SrNi$_2$Ga$_2$ (space group Fddd) by a learned potential, on slabs that it relaxed and DFT didn't -> area-weighted surface energy of the Wulff shape (MLIP-relaxed slabs, no DFT relaxation) 1.12 J/m^2, surface area share of the dominant form in the equilibrium morphology (slabs relaxed by ML potential, not DFT) 40 %, flatness of the Wulff construction from slabs optimized with a machine-learned interatomic potential and not with DFT 1.287, elongation of the equilibrium crystal shape from slabs relaxed with a machine-learned potential rather than DFT 1.13, sphericity of the equilibrium crystal shape from slabs relaxed with a machine-learning potential rather than DFT 0.95
La$_3$Pd$_4$Zn$_4$ (space group Immm) by r2SCAN -> volume per atom 20.5 Å3/atom
orthorhombic CaTiO3 (space group Pnma) by r2SCAN -> G-modulus 113 GPa, elastic modulus 283 GPa; vs measured: shear modulus 104 GPa (perovskite, isotropic aggregate)
Li$_8$TaNb$_7$O$_{24}$ (space group R3), zirconium on the tantalum site ($\mathrm{Zr_{Ta}}$) by the study of a defect (r²SCAN, against HSE06's band edges, with one trapped carrier's self-interaction removed) -> ΔE$_f$ of the defect at midgap under optimal growth conditions for its formation 0.60 eV